Compound & Space group & System & Functional & Result \\
\hline
Mg2RuCoSb2 & No. 15 & point defect Fe_Co, site fraction 1/4 & GGA-PBEsol & substitution energy 0.34 eV \\
ordered Ti3Mo0.5W0.5Fe2 & No. 139 & - & MACE-MPA-0 (machine-learned potential) & formation energy -0.23 eV/atom \\
Zr2PdAu3 & P4mm & neutral B interstitial, 24-atom cell & HSE & density of states within about 0.4 eV of the Fermi level 0.296 states/eV per atom \\
Sc3Se & - & film, in (001) orientation,, ca. 8 Å thick, outermost scandium exchanged for aluminum & PBEsol+SOC & work function 4.04 eV \\